Simulation summary

Q: What does r²SCAN give for Zr2Sb in I4/mmm?
A: The volume is 23 Å³/atom.

Task: estimate the r2SCAN+rVV10 result for cubic Heusler GaMn$_3$ (remark: not the ground state).
Answer: net magnetic moment 2.5 μB/atom
In the lab, GaMn3 (cubic D0_3, Fm-3m) shows a saturation moment per atom of 0.133 μB (film, 300 K, on V-buffered MgO, possible atomic disorder).

Task: estimate the HSE result for indium orthoniobate in Pnc2.
Answer: computed band gap 4.9 eV

Task: estimate the r²SCAN result for NiNbGe in P6$_3$mc.
Answer: resistivity from phonons at 300 K (in the basal plane) 157.6 μΩ cm, resistivity from phonons at 300 K (along c) 18.90 μΩ cm, electron-phonon coupling constant λ 0.285 and electrons' mean free path at 300 K 5.210 nm

Q: What does PBEsol+D3 give for Zn$_2$MgSSe$_2$ in I$\bar{4}$m2?
A: The formation energy is -0.8 eV/atom.

Task: estimate the GGA-PBEsol result for ordered K$_2$Sn$_{0.5}$Ge$_{0.5}$SeTe in Pm.
Answer: hole mass (harmonic mean over directions) 0.378 m_e, shear modulus (Hill average) 7.20 GPa, Young's modulus (Hill average) 18.73 GPa, Poisson's ratio (Hill average) 0.301 and longitudinal speed of sound in a polycrystal 2.707 km/s

Q: What does r²SCAN give for AgCs$_4$I$_3$ in Cmmm (at 2 GPa)?
A: The volume is 50 Å³/atom.

Q: What does PBEsol+SOC give for GdOH in P4/nmm?
A: The mean electron effective mass is 0.37 m_e.